Within r²SCAN+rVV10, Pca2_1 ZrO2:Al with 6.25% Al on the cation sublattice and 1.56% compensating plus 3.12% uncompensated V_O on the O sublattice (no applied stress, one SQS realization with cell contents Zr30Al2O61) is found to have an average Bader charge per Al atom of 2.59 e, an average Bader charge per Zr atom of 2.61 e and an average Bader charge per O atom of -1.37 e.